rutile tin(IV) oxide in P4_2/mnm, #136, Ge(O), 25% Ge by r2SCAN => optical reflectivity at a wavelength of 589 nm 32.05 %, extinction coefficient k at 589 nm 1.616, refractive index at 193 nm 1.607, extinction coefficient k at 193 nm 1.100
As1 B4 P1 Sb2 in I-42m, #121 by HSE06 => calculated largest spacing between adjacent energy levels near the Fermi level 1.311 eV, calculated energy separation between the highest filled and lowest empty states 1.311 eV